Computed values

When the (11-20) surface of N4Ta3V (space group P-6m2) (5.8 Å film) is calculated with r²SCAN+D3(BJ), the work function is 4.29 eV.

When the (100) surface of Pd2Au2Bi (space group P4/mbm) (7.2 Å film) is calculated with PBEsol (remark: doubtful: the cells may differ in a second way, such as a distortion that only some of them made, so their differences needn't come from the stated change), the work function is 4.12 eV.

We ran WC on the (10-11) surface of Ag2Mg6Pt (space group P-3m1) (11.0 Å film) and found that its work function is 2.83 eV.

When a (11-20) film of LaYCu2Si2 (about 8 Å thick (on the ordered crystal's own axes)) is calculated with PBEsol, the work function is 3.61 eV.

When the (010) surface of Ti5WGe2Si2 (space group Cmmm) (8.7 Å film) is calculated with optB88-vdW, the work function is 3.88 eV.

When the (100) surface of Hf4GeSi (space group I422) (13.1 Å film) is calculated with r2SCAN, the work function is 2.94 eV.

When the (11-20) surface of Cu5NiRu2 (space group P3m1) (5.1 Å film) is calculated with HISS, the work function is 4.22 eV.

We ran HSE06 on the (10-10) surface of Ti2CoGa3 (space group P63/mmc) (8.7 Å film) and found that its work function is 3.95 eV.